Computed values

Within r²SCAN+rVV10, a surface Ir atom (bonded to 9 Ir, and to 2 C of the adsorbate; 1.0 Å below the adsorbate-free surface's top heavy atom) beside intact adsorbed CpH on Ir(111) surface with a 1/4 ML (2×2) oxygen overlayer in fcc hollow sites (surface coverage 0.98 nm⁻²) (remark: a bond of the surface opens) is found to have a shortest bond length Ir-Ir of 2.70 Å, a longest bond length Ir-Ir of 2.90 Å, a shortest bond length Ir-C (to the adsorbate) of 2.20 Å and a longest bond length Ir-C (to the adsorbate) of 2.25 Å.